Simulation summary

- NiIr2 (space group I4/mmm), 193Ir Mössbauer spectrum: r²SCAN iridium isomer shift referenced to metallic iridium 0.37 mm/s
- Er3Ir4Ge13 (space group Pm-3n, No. 223), iridium-193 Mössbauer spectra: r²SCAN iridium isomer shift referenced to metallic iridium -0.05 mm/s
- Y4IrAl12 (space group Im-3m, No. 229), iridium-193 Mössbauer spectra: r²SCAN iridium isomer shift referenced to metallic iridium 0.18 mm/s, Ir Mössbauer ΔE_Q 0.00 mm/s
- MgTi2Co2Ir2Al (space group P-4m2, No. 115), iridium-193 Mössbauer spectra: r²SCAN iridium isomer shift referenced to metallic iridium 1.40 mm/s